- GeHfN₄Si [Cm], -2.4% biaxial strain in the (001) plane: PBE atomic volume 11.0 Å³ per atom
- AgCuRu [P3m1]: PET-OMat-S (machine-learned potential) (remark: without LO-TO splitting) highest phonon wavenumber at q = 0 (without LO–TO splitting) 221 1/cm
- CFKO₃Sr [P6̄m2], +1.5% uniaxial strain along [0001]: PBE strain energy E_s 0.956 meV atom⁻¹, applied uniaxial stress (σ > 0 for tension) 1.194 GPa
- Sr2NbPbO6 [P4/mmm]: MACE-MPA-0 (machine-learned potential) atomic volume 15.4 Å³ per atom
- HoOs2Sn2 [I4/mmm], at 1 GPa: r²SCAN DOS near E_F (about ±0.2 eV) 1.166 states/eV per atom, spin polarisation in the vicinity of the Fermi level -42.55 %, maximum spin magnetic moment on a single atom 3.759 μ_B
- O₂SrTeZr [P4/mmm]: MACE-MPA-0 (machine-learned potential) polycrystalline shear modulus in the Voigt-Reuss-Hill approximation 36.20 GPa, aggregate Young's modulus Y (VRH) 95.85 GPa, C11 188.2 GPa, C12 98.30 GPa, C13 25.68 GPa, C33 160.6 GPa
- BiIn₂S₄Sb [C2/m]: PET-OMat-S (machine-learned potential) polycrystalline shear modulus in the Voigt-Reuss-Hill approximation 17.42 GPa, aggregate Young's modulus Y (VRH) 46.20 GPa, VRH Poisson's ratio 0.326, longitudinal sound speed in the polycrystalline material 3.517 km s⁻¹, polycrystalline shear wave velocity 1.786 km s⁻¹, Debye temperature Θ_D from the average sound velocity 200.7 K
- Sb2SeTe2, sheet, +2.4% biaxial strain in its plane: HSE06@PBE theoretical band-gap energy 1.03 eV
- FeMn2 [P-3m1]: PET-OMat-S (machine-learned potential) formation energy from the elements 0.03 eV per atom
- AsGaLa [I4̄m2]: PET-OMat-S (machine-learned potential) formation energy from the elements -0.84 eV per atom
- Ag4InBi [R3]: PET-OMat-S (machine-learned potential) lowest zone-center optical phonon frequency (negative if imaginary) 12.21 1/cm
- ordered In₀.₆Al₀.₄P [R3m]: PET-OMat-S (machine-learned potential) polycrystalline shear modulus in the Voigt-Reuss-Hill approximation 35.74 GPa, aggregate Young's modulus Y (VRH) 91.06 GPa, C11 120.1 GPa, C12 43.85 GPa, C13 35.72 GPa, C33 133.5 GPa
- ordered LiTa₀.₅Nb₀.₅O₃ [R3], +1.2% uniaxial strain along [0001]: mBJ theoretical band-gap energy 4.37 eV
- WSiC2 [P3m1]: PBEsol formation energy from the elements 0.23 eV per atom
- ordered Zr₀.₂₅Ti₀.₇₅O₂ [Cm], at 5 GPa: r²SCAN (remark: doubtful) m_h* (harmonic average over directions) 3.290 m0
- Co₃Pd [Imm2], spins alternating (100) planes: LAK DOS near E_F (about ±0.4 eV) 0.771 states/eV per atom, maximum spin magnetic moment on a single atom 2.192 μ_B